Crystal  Symmetry  System  Theory  Remark  Energy of formation [eV per atom]  experimental value
Ga2Mn2Si  #164  -  rMS-RPBEl  doubtful: it includes the strain energy of another functional's geometry  -0.2  -
Cu3Ag2  #129  -  DFT-PBEsol  -  0.0  -
GaInPdBa  #160  -  optB88-vdW  doubtful: it includes the strain energy of another functional's geometry  -0.6  -
Zn4VTi  #123  -  hybrid DFT (HSE06)  doubtful: it includes the strain energy of another functional's geometry  -0.1  -
Ru6NbTi5  #71  -  r²SCAN+SOC  doubtful: it includes the strain energy of another functional's geometry  -0.8  -
Sn4MgTe5  #166  -  hybrid DFT (HSE06)  doubtful: it includes the strain energy of another functional's geometry  -0.4  -
WPt3Cu2  P4/mmm  -  DFT (r2SCAN)  -  -0.2  -
In2Au3Pt  #12  -  r²SCAN+SOC  doubtful: it includes the strain energy of another functional's geometry  -0.2  -
Bi2CaSr4O2  #123  -  SCAN  -  -1.9  -
BiAs3S6  #11  isolated sheet, 1-layer slab  optB86b-vdW  doubtful: it includes the strain energy of another functional's geometry  -0.2  -
ZnCdTaN3  C2/m  -  DFT-PBEsol  -  -0.3  -
LaY3O6  #148  -  SevenNet-0 (machine-learned potential)  -  -3.5  -
Pt4Rh  #166  -  hybrid DFT (HSE06)  doubtful: it includes the strain energy of another functional's geometry  0.0  -
Cu4P4As7N  P1  -  DFT-PBEsol  -  0.1  -
Te2SeSO8  #8  -  hybrid DFT (HSE06)  -  -1.0  -
TiTe2  P63mc  sheet, 1 layer  MACE-MPA-0 (machine-learned potential)  doubtful: it includes the strain energy of another functional's geometry  -0.7  -
Sn2PtLa2  #12  -  rVV10  doubtful: it includes the strain energy of another functional's geometry  -0.9  -
Al3GaAs3Sb  #156  -  MS-PBEl  doubtful: it includes the strain energy of another functional's geometry  -0.4  -
Sn2InAlBa4As2  #6  -  vdW-DF  -  -0.9  -
Ba2V2Ni2As3P  C2  -  PET-OMat-S (machine-learned potential)  -  -0.7  -
TiWZr2Te8  #12  isolated sheet, 1-layer slab  MS-B86bl  doubtful: it includes the strain energy of another functional's geometry  -0.6  -
Fr2NaTlCl6  Fm-3m  -  PET-MAD-S 1.6 (machine-learned potential)  -  -1.8  -
Cu4Ti3Ge2  #189  -  MACE-MPA-0 (machine-learned potential)  -  -0.3  -
Be2CdSe3  #9  -  hybrid DFT (HSE06)  -  -0.8  -
BaSb2Al2O7  #155  -  DFT-PBEsol  -  -2.4  -
Zn2Ag5Ba  #71  -  PET-OMat-S (machine-learned potential)  -  -0.1  -
Au6Pd2Ta  #12  -  MS-B86bl  doubtful: it includes the strain energy of another functional's geometry  -0.2  -
HfTaCN  R-3m  -  vdW-DF2  doubtful: it includes the strain energy of another functional's geometry  -1.0  -
ZnLiRbO2  #119  -  DFT-PBEsol  -  -1.5  -
La2Ca3  #166  -  DFT-PBEsol  -  0.0  -
Ti5Ru  P63/mmc  -  r²SCAN-L  doubtful: it includes the strain energy of another functional's geometry  -0.2  -
SnSe  I4/mmm  -  DFT (r2SCAN)  -  -0.4  SnSe (Pnma): formation enthalpy -91 kJ/mol, or -0.472 eV/atom